DFT results

With r2SCAN ΔSCF on r2SCAN+rVV10 geometries, we obtain for a surface Hf atom (bonded to 5 O, and to F of the adsorbate; 0.8 Å below the adsorbate-free surface's top heavy atom) beside reacted F2 (split into 2 × F (on Hf)) on bare monoclinic HfO2(001) (coverage 0.95 per nm²) (remark: its lab check passed, but had no case like this; the surface is metastable, as it has a lower form; other products may be lower; less sure for a transition metal in a compound) a ΔBE(Hf 4f7/2) vs. the substrate peak of -0.03 eV, a Hf 4f7/2 CLS in the initial-state approximation, relative to the substrate peak of -0.39 eV and a final-state contribution to the Hf 4f7/2 core-level shift relative to the substrate peak of 0.36 eV.